DFT results

compound  symmetry  case  method  remark  energy of formation [eV per atom]  expt.
trigonal La2Y2Sc2O9  P3m1, #156  -  DFT (r2SCAN)  -  -3.66  -
WSnS4  P2/m  -  rVV10  doubtful: it includes the strain energy of another functional's geometry  -0.51  -
tetragonal LaYAl2O6  P4/mmm, #123  -  DFT (LDA)  doubtful: it includes the strain energy of another functional's geometry  -3.72  -
rhombohedral BiSb3STe5  R3m, #160  -  MACE-MPA-0+D3(BJ) (machine-learned potential)  -  -0.19  -
rhombohedral Sc3BiO6  R32, #155  R3 order with 38% unlike pairs  DFT (PBE)  doubtful: it includes the strain energy of another functional's geometry  -2.88  -
cubic PbTiO3  Pm-3m, #221  started as Pmmm  DFT (PBEsol)  -  -2.39  PbTiO3 (macedonite, P4mm): formation enthalpy = -1198.7 kJ/mol (298.15 K)
MnFe5Ni6  P4/mmm  -  DFT (PBEsol)  -  -0.03  -
Cu2Te  Fm-3m  -  DFT (PBE)  -  0.09  Cu2Te (phase not stated): formation enthalpy = -41.8 kJ/mol (298.15 K)
HfVPtSe6  P3m1  -  PBE+D3(BJ)  -  -0.75  -
Cu4Ti3Al  Im-3m  -  DFT (LDA)  doubtful: it includes the strain energy of another functional's geometry  -0.10  -
rhombohedral Ga5P2As3  R3m, #160  -  PET-OMat-S (machine-learned potential)  -  -0.36  -
orthorhombic Sc2YN3  Immm, #71  -  DFT (LDA)  -  -2.44  -
trigonal Mo2SSe2Te  P3m1, #156  -  rSCAN  doubtful: it includes the strain energy of another functional's geometry  -0.65  -
trigonal In6NAs5  P3m1, #156  -  SCAN  doubtful: it includes the strain energy of another functional's geometry  -0.16  -
tetragonal W8CoPtSi2  P422, #89  -  DFT (LDA)  doubtful: it includes the strain energy of another functional's geometry  -0.11  -
rhombohedral MgCdSe2  R3m, #160  -  DFT (PBEsol)  -  -0.88  -
hexagonal SiO2  P6222, #180  -  vdW-DF-C09  doubtful: it includes the strain energy of another functional's geometry  -2.73  SiO2 (alpha quartz, P3121): formation enthalpy = -910.7 kJ/mol (single crystal, 298.15 K)
tetragonal CaIn2Si2  P4mm, #99  -  DFT (PBEsol)  -  0.04  -
trigonal Si3C2Ge  P3m1, #156  -  DFT (r2SCAN)  doubtful: it includes the strain energy of another functional's geometry  0.21  -
tetragonal CrTi5ZrN7  I4mm, #107  -  DFT (PBEsol)  -  -1.68  -
B2Al3As3Sb2  R3m  -  SCAN  doubtful: it includes the strain energy of another functional's geometry  -0.01  -
tetragonal ZrAgSiAs  P4/nmm, #129  -  SevenNet-l3i5 (machine-learned potential)  -  -0.53  -
BiSb3Te6  -  2D sheet  MACE-MPA-0 (machine-learned potential)  -  -0.18  -
trigonal BePb2S2Se  P3m1, #156  -  PET-OMAD-S (machine-learned potential)  -  -0.43  -